Within r2SCAN, Ca4U2O9 in P-3c1, No. 165 is found to have a density of 5.79 g/cm³, an energy above competing phases of 35 meV/atom and a cohesive energy of 6.43 eV/atom. CaMgB4O8 in C2 was studied in r2SCAN, where its net magnetic moment equals 0.00 μB/atom. KAuSe in P6_3/mmc, No. 194 was studied in r2SCAN, where its density equals 6.41 g/cm³, its energy above competing phases equals 72 meV/atom, its cohesive energy equals 3.04 eV/atom and its states at Fermi level equals 0.035 per eV per atom. NaGeBr3 in Cmcm was studied in r²SCAN+rVV10, where its shear modulus equals 10 GPa and its Young's modulus equals 28 GPa. Within r2SCAN, Cu3ZnAsO8 in R3m, No. 160 is found to have a density of 5.48 g/cm³, an energy above competing phases of 73 meV/atom and a cohesive energy of 3.91 eV/atom. La4Cu3IrO12 in P-1, No. 2 was studied in r2SCAN, where its largest atomic moment equals 0.77 μB, its magnetisation equals 0.10 T and its size of the spin polarisation at Fermi level equals 23 %. Li5PO in Pnma, No. 62 was studied in r²SCAN+rVV10, where its volume equals 11.5 Å³/atom. Within the RPA on the volume (on PBEsol's orbitals), Cs2La3SbTe4 in R-3m is found to have a volume by the RPA of 40.54 Å³ per atom. CN2S2Br2 in P2_1/m, No. 11 was studied in r²SCAN+D4, where its calculated least direct gap equals 1.02 eV. Tl2Np2O7 in C2/m was studied in r2SCAN, where its density equals 8.48 g/cm³ and its cohesive energy equals 5.43 eV/atom. Within r²SCAN+D4, SOCl3 in P1, No. 1 is found to have a net magnetic moment of 0.00 μB/atom. Within r2SCAN, ScNbBe2Si2 in P-6m2, No. 187 (spin polarisation off) is found to have a volume of 13.8 Å³/atom. Within r2SCAN, SrLaCuO4 in I4mm, No. 107 (spin polarisation off) is found to have a volume of 13.1 Å³/atom. Within r²SCAN+U+V (U and V by linear response), CoWCl5 in C2/m (element: W) is found to have a largest moment of an atom by r2SCAN+U+V of 2.71 μB. CuAuCdZn in P4/nmm, No. 129 was studied in r2SCAN, where its formation energy equals -0.13 eV/atom. Within PBE, Be5Al3B4 in P-4m2 is found to have a bulk modulus of 141 GPa.